Computed values

alpha-germanium nitride, Nd incorporated on the Ge sublattice, Wyckoff position 6c at (0.08, 0.51, 0), chemical potentials set by the host's decomposition phases / r²SCAN with HSE06 band edges / formation energy with the Fermi level at midgap 3.78 eV
BiGaTe (space group #8), I incorporated on the Te sublattice, Wyckoff position 2a at (0.25, 0, 0.68), chemical potentials most favourable to the defect / r²SCAN+rVV10 with HSE06 band edges (remark: further charges may be stable) / formation energy with the Fermi level at midgap 0.83 eV
SrLa2O4 (space group #227), native O interstitial, Δμ at the growth limit of lowest defect ΔH_f / r²SCAN with HSE06 band edges / formation energy with the Fermi level at midgap 0.87 eV
orthorhombic strontium bismuth niobate, Li incorporated on the Sr sublattice, Δμ at the growth limit of lowest defect ΔH_f / r²SCAN with HSE06 band edges (remark: further charges may be stable) / formation energy with the Fermi level at midgap 0.81 eV